{"formula": "Na2CdSe2", "sg": "#156", "xc": "r2SCAN+rVV10", "mass density [g cm⁻³]": 4.28, "energy relative to competing phases [meV per atom]": 32, "atomisation energy per atom [eV per atom]": 2.84}
{"formula": "Zr8O", "sg": "#225", "xc": "r²SCAN", "mass density [g cm⁻³]": 6.58, "atomisation energy per atom [eV per atom]": 5.98, "Fermi-level density of states [per eV per atom]": 1.056}
{"formula": "Cs3BAs2", "sg": "C2/c", "lab value": "Cs3BAs2 (monoclinic): density = 3.929 g/cm³ (single crystal, X-ray density)", "xc": "PBE", "mass density [g cm⁻³]": 3.80, "atomisation energy per atom [eV per atom]": 2.76}
{"formula": "HfNi3Ga2", "sg": "#164", "xc": "PBE", "mass density [g cm⁻³]": 10.03, "energy relative to competing phases [meV per atom]": 55, "atomisation energy per atom [eV per atom]": 4.77, "Fermi-level density of states [per eV per atom]": 0.37}
{"formula": "VMoCr2Ge", "sg": "#38", "xc": "r²SCAN", "mass density [g cm⁻³]": 7.97, "energy relative to competing phases [meV per atom]": 122, "atomisation energy per atom [eV per atom]": 4.31, "Fermi-level density of states [per eV per atom]": 0.64}
{"formula": "SrPbZr2S6", "sg": "Pmc21", "xc": "r²SCAN", "mass density [g cm⁻³]": 4.71, "energy relative to competing phases [meV per atom]": 24, "atomisation energy per atom [eV per atom]": 5.07}
{"formula": "Ir2BeAl", "sg": "#225", "xc": "r²SCAN", "mass density [g cm⁻³]": 14.30, "energy relative to competing phases [meV per atom]": 23, "atomisation energy per atom [eV per atom]": 6.24, "Fermi-level density of states [per eV per atom]": 0.21}
{"formula": "PTeO3F3", "sg": "#9", "xc": "r²SCAN", "mass density [g cm⁻³]": 3.73, "energy relative to competing phases [meV per atom]": -3, "atomisation energy per atom [eV per atom]": 4.25}
{"formula": "TbAuHg6", "sg": "#225", "xc": "r²SCAN", "mass density [g cm⁻³]": 13.69, "energy relative to competing phases [meV per atom]": 186, "Fermi-level density of states [per eV per atom]": 0.54}
{"formula": "ordered Na0.25Li0.75N", "sg": "#65", "xc": "r²SCAN", "mass density [g cm⁻³]": 1.92, "energy relative to competing phases [meV per atom]": 30, "atomisation energy per atom [eV per atom]": 3.40, "Fermi-level density of states [per eV per atom]": 0.20}
{"formula": "SrTiO3", "sg": "R-3", "lab value": "SrTiO3 (tausonite, cubic perovskite, Pm-3m): density = 5.12 g/cm³", "xc": "r2SCAN+rVV10", "mass density [g cm⁻³]": 4.66, "energy relative to competing phases [meV per atom]": 142, "atomisation energy per atom [eV per atom]": 6.47}
{"formula": "Rb2CoFeS4", "sg": "C2", "xc": "r²SCAN", "mass density [g cm⁻³]": 3.21, "energy relative to competing phases [meV per atom]": 10, "atomisation energy per atom [eV per atom]": 3.78, "Fermi-level density of states [per eV per atom]": 0.16}
{"formula": "TlAgPb2F6", "sg": "P-3m1", "xc": "PBEsol", "mass density [g cm⁻³]": 7.87}
{"formula": "RbMnHfF7", "sg": "#63", "xc": "r2SCAN+U", "mass density [g cm⁻³]": 4.98, "energy relative to competing phases [meV per atom]": -14}
{"formula": "Y2PdPt5", "sg": "#123", "xc": "PBE", "mass density [g cm⁻³]": 14.92, "energy relative to competing phases [meV per atom]": 0, "atomisation energy per atom [eV per atom]": 5.94, "Fermi-level density of states [per eV per atom]": 0.76}
{"formula": "PtGaAl", "sg": "#129", "xc": "r²SCAN", "mass density [g cm⁻³]": 9.36, "energy relative to competing phases [meV per atom]": 1, "atomisation energy per atom [eV per atom]": 4.85, "Fermi-level density of states [per eV per atom]": 0.36}
{"formula": "PbFe2O4", "sg": "#40", "xc": "r2SCAN+U", "mass density [g cm⁻³]": 5.79, "energy relative to competing phases [meV per atom]": 36}
{"formula": "Pb2PdBr6", "sg": "#14", "xc": "r2SCAN+rVV10", "mass density [g cm⁻³]": 5.70, "energy relative to competing phases [meV per atom]": 61, "atomisation energy per atom [eV per atom]": 2.95}
{"formula": "LiMg2InTe4", "sg": "I-42m", "xc": "r2SCAN+rVV10", "mass density [g cm⁻³]": 4.27, "atomisation energy per atom [eV per atom]": 3.12}
{"formula": "Th2AgAl3", "sg": "#191", "xc": "r²SCAN", "mass density [g cm⁻³]": 7.75, "energy relative to competing phases [meV per atom]": 16, "atomisation energy per atom [eV per atom]": 4.65, "Fermi-level density of states [per eV per atom]": 0.60}
{"formula": "beta-sodium hexahydroaluminate", "sg": "#225", "lab value": "Na3AlH6 (P21/c): density = 1.45 g/cm³", "xc": "r²SCAN", "mass density [g cm⁻³]": 1.49, "energy relative to competing phases [meV per atom]": 34, "atomisation energy per atom [eV per atom]": 2.31}
{"formula": "cubic double perovskite Sr2CrRuO6", "xc": "PBE", "mass density [g cm⁻³]": 5.93, "energy relative to competing phases [meV per atom]": 76, "atomisation energy per atom [eV per atom]": 5.39, "Fermi-level density of states [per eV per atom]": 0.13}
{"formula": "Sc(HF2)F2", "sg": "#146", "xc": "r²SCAN", "mass density [g cm⁻³]": 1.90, "atomisation energy per atom [eV per atom]": 5.00}
{"formula": "K2MnRuO4", "sg": "#10", "xc": "r2SCAN+U", "mass density [g cm⁻³]": 4.73, "energy relative to competing phases [meV per atom]": 58}
{"formula": "K2VO2(AsO4)", "sg": "#1", "xc": "r2SCAN+rVV10", "mass density [g cm⁻³]": 3.23, "energy relative to competing phases [meV per atom]": 21, "atomisation energy per atom [eV per atom]": 4.81}
{"formula": "PaN (protactinium mononitride)", "sg": "#194", "xc": "r²SCAN", "mass density [g cm⁻³]": 13.29, "energy relative to competing phases [meV per atom]": 158, "atomisation energy per atom [eV per atom]": 7.21, "Fermi-level density of states [per eV per atom]": 0.51}
{"formula": "VCl3 (vanadium trichloride)", "sg": "#70", "lab value": "VCl3 (R-3): density = 2.82 g/cm³ (293 K, pyknometry)", "xc": "r2SCAN+U+rVV10", "mass density [g cm⁻³]": 2.83, "energy relative to competing phases [meV per atom]": 5}
{"formula": "Ba3WO6 (tribarium tungstate)", "sg": "#148", "xc": "r²SCAN", "mass density [g cm⁻³]": 6.77, "energy relative to competing phases [meV per atom]": 31, "atomisation energy per atom [eV per atom]": 6.02}
{"formula": "BaCa(CO3)2", "sg": "P63/m", "lab value": "BaCa(CO3)2 (barytocalcite, P21/m): density = 3.7 g/cm³", "xc": "r²SCAN", "mass density [g cm⁻³]": 3.46, "energy relative to competing phases [meV per atom]": 19, "atomisation energy per atom [eV per atom]": 6.06}
{"formula": "CrRh2Te4", "sg": "C2/m", "xc": "PBE", "mass density [g cm⁻³]": 7.90, "energy relative to competing phases [meV per atom]": 56, "atomisation energy per atom [eV per atom]": 3.90, "Fermi-level density of states [per eV per atom]": 0.57}
{"formula": "Fe4F13", "sg": "#115", "xc": "r2SCAN+U", "mass density [g cm⁻³]": 2.81, "energy relative to competing phases [meV per atom]": 23}
{"formula": "Ag2ReO4", "sg": "#156", "xc": "PBEsol", "mass density [g cm⁻³]": 6.01}